First-principles data

rhombohedral Mg3Mn2O5 in #166 | r2SCAN+U | volume: 10.0 Å³ per atom
rhombohedral VSb2Te4 in #166 | r2SCAN+rVV10 | theoretical band gap: 0.17 eV
Cu3SnO5 in Cm | r2SCAN+rVV10 | volume: 11.4 Å³ per atom
tetragonal Zr2TiMo4CrN3 in #123 | DFT-PBEsol | volume: 12.7 Å³ per atom
MnFe6Al3 in P21/m | DFT (r2SCAN) | volume: 12.5 Å³ per atom
monoclinic FeRhO2(SO4) in #6 | r2SCAN+U+rVV10 | density: 4.93 g/cm³ | energy above competing phases: 29 meV/atom | states at Fermi level: 0.08 per eV per atom
orthorhombic Mn3SnN in #63 | DFT (r2SCAN) | volume: 14.6 Å³ per atom
rhombohedral ThHf2Fe9(01-12) surface in #166 | DFT (r2SCAN) | surface energy: 2.36 J/m²
O1-cobalt dioxide | r2SCAN+U | density: 4.80 g/cm³
rhombohedral Y2Fe2C in #166 | DFT (r2SCAN) | shear modulus: 46 GPa | Young's modulus: 118 GPa
cubic MgMn3O4 in #215 | DFT (r2SCAN) | theoretical band gap: 0.84 eV
monoclinic ZrWO4 in #12 | DFT (r2SCAN) | volume: 11.6 Å³ per atom